[r2SCAN meta-GGA] low-density amorphous InGaZnO4 (4.75 g/cm³), In atom (neighbours O at 2.05, 2.15, 2.15, 2.17 and 2.18 Å; nearest metal Ga at 3.07 Å; 3.03 Å from the defect) at an O vacancy holding one H (charge 0; as H on metal; the missing O was bonded to 2 In, 1 Ga and 1 Zn; nearest metals Zn at 2.0 Å, Ga at 2.2 Å, In at 2.6 Å, In at 2.9 Å and Ga at 3.2 Å) (remark: not checked against measurements; a learned potential made the glass; this method's Ga and In couplings were 30 to 70% too small in two measured radicals; the isotropic part lacks core polarization; this form is never the stable one in HSE06): isotropic ¹¹⁵In hyperfine coupling = 60.9 MHz, principal ¹¹⁵In hyperfine value (smallest in size) = 60.1 MHz, principal ¹¹⁵In hyperfine value (middle in size) = 60.2 MHz, principal ¹¹⁵In hyperfine value (largest in size) = 62.3 MHz